DFT results

FeSiAl (I4mm)
functional: PBEsol+DMFT
largest local d moment surviving at long times in the paramagnet: 0.594 μ_B
maximum instantaneous local moment of a d shell: 1.688 μ_B
QP mass enhancement: 2.175

B20 MnGe, [001] axis strained by +3%, remaining dimensions unchanged
functional: PBEsol+DMFT
largest local d moment surviving at long times in the paramagnet: 1.448 μ_B
maximum instantaneous local moment of a d shell: 2.387 μ_B
QP mass enhancement: 3.092

HfRh5Ni2 (I4/mmm)
functional: PBEsol+DMFT
largest local d moment surviving at long times in the paramagnet: 0.230 μ_B
maximum instantaneous local moment of a d shell: 1.254 μ_B
QP mass enhancement: 1.448

TiSnTe4 (Cmc21), on the lattice of HfSnTe4
functional: PBEsol+DMFT
largest local d moment surviving at long times in the paramagnet: 0.114 μ_B
maximum instantaneous local moment of a d shell: 1.586 μ_B

Ru6Cd5P (Immm), under 20 GPa
functional: PBEsol+DMFT
largest local d moment surviving at long times in the paramagnet: 0.352 μ_B
maximum instantaneous local moment of a d shell: 1.528 μ_B
QP mass enhancement: 1.331

Sr2HfNiO6 (P4/mmm), (110) biaxial strain, ε∥ = -2.25%, ε⊥ = 0
functional: PBEsol+DMFT
largest local d moment surviving at long times in the paramagnet: 0.153 μ_B
maximum instantaneous local moment of a d shell: 1.219 μ_B
QP mass enhancement: 1.147

Co2Cu2Ni (P-1), P-1 site ordering, fraction of unlike pairs = 61%
functional: PBEsol+DMFT
largest local d moment surviving at long times in the paramagnet: 1.078 μ_B
maximum instantaneous local moment of a d shell: 1.653 μ_B
QP mass enhancement: 2.609

Cr2PdTe6 (P-31m), under 2 GPa
functional: PBEsol+DMFT
largest local d moment surviving at long times in the paramagnet: 3.001 μ_B
maximum instantaneous local moment of a d shell: 3.283 μ_B

YTiCl6 (Fm-3m)
functional: PBEsol+DMFT
largest local d moment surviving at long times in the paramagnet: 0.983 μ_B
maximum instantaneous local moment of a d shell: 1.383 μ_B

NbMn8Co3 (P3m1)
functional: PBEsol+DMFT
largest local d moment surviving at long times in the paramagnet: 0.574 μ_B
maximum instantaneous local moment of a d shell: 2.088 μ_B
QP mass enhancement: 1.658

LT-TiPtGe, applied [001]–[110] shear of +3.6%
functional: PBEsol+DMFT
largest local d moment surviving at long times in the paramagnet: 0.000 μ_B
maximum instantaneous local moment of a d shell: 1.573 μ_B

In4CuO7 (C2/m), at 16 GPa
functional: PBEsol+DMFT
largest local d moment surviving at long times in the paramagnet: 0.739 μ_B
maximum instantaneous local moment of a d shell: 0.900 μ_B